Computed values

According to HSE, Zn substituting for Pt (site 1 of 7) in Pt11Al5 [P2/m] (1 in 22) has a density of states within about 0.4 eV of the Fermi energy of 0.179 states/eV per atom.
According to r2SCAN+rVV10, Au substituting for Ni in Ra2IrNiO6 [Fm-3m] (1 in 4) (remark: doubtful: the moment doesn't fit the electron count, so bands are partly filled on this k-mesh) has a net spin magnetic moment per cell of 18.28 μB and a maximum local spin moment of 1.749 μB.